First-principles data

CdHfO₃ (cadmium hafnate) in No. 148
functional: PBEsol
atomic volume: 13.0 Å^3/atom

Mg₃HgS₃Se in No. 8
functional: r2SCAN
atomic volume: 24.3 Å^3/atom

V4C2SSe in P-6m2
functional: r2SCAN+SOC
atomic volume: 11.7 Å^3/atom

NbSnSSe₃ in No. 156
functional: optB88-vdW
atomic volume: 23.8 Å^3/atom